Computed values

| Formula | Case | Theory | Remark | Binding energy Eb of the carbon 1s level with respect to the vacuum level of the surface without adsorbates (calibrated to one measured line) [eV] |
|---|---|---|---|---|
| hydroxylated monoclinic HfO₂(001) surface (7.6 bridging OH/nm²) | C atom (in C9H17N2Zr; bonded to H, 2 C and Zr; one of 5 alike) of the adsorbed product of the step O-H* + ZrCp(NMe2)3 → O-Zr(C5H5)(NMe2)2* + HNMe2, coverage = 0.95/nm2 | r2SCAN ΔSCF on r2SCAN+rVV10 geometries | its lab check passed, but had no case like this; the product may have lower forms | 289.79 |
| hydroxylated monoclinic ZrO2(-111), with 4.5 bridging OH per nm² | C atom (bonded to 3 H and O) of intact adsorbed Hf(MeCp)2Me(OMe), coverage 0.75 per nm² | r2SCAN ΔSCF on r2SCAN+rVV10 geometries | its lab check passed, but had no case like this | 290.73 |
| α-cristobalite SiO₂(101) with 4.9 Q³ silanols/nm² | C atom (in CHNiO2; bonded to H, 2 O and Ni) of the adsorbed product of the step O-Ni(C5H5)* + HCOOH → O-Ni(O2CH)* + CpH (earlier: NiCp2 binds at O-H and loses Cp as CpH), coverage = 0.61/nm2 | PBEsol ΔSCF on r2SCAN+rVV10 geometries | its lab check passed, but had no case like this; the product may have lower forms; less sure, as electrons probably drifted into a level that the hole pulls down | 294.15 |
| hydroxyl-covered (0001) face of alpha-Al₂O₃ bearing 15.3 bridged OH groups per square nanometre | C atom (in a molecule with no bond to the surface; bonded to 3 H and O) of intact adsorbed SiMe3(OMe), coverage = 0.73/nm2 | PBEsol ΔSCF on r2SCAN+rVV10 geometries | its lab check passed, but had no case like this | 291.07 |